tetragonal ZnSc9N10 in P4/m, No. 83
functional: DFT (r2SCAN)
bulk modulus K: 207 GPa

monoclinic Rb2NaSbSeS3 in Cm, No. 8
functional: r2SCAN+rVV10
magnetic moment: 0.00 μB/atom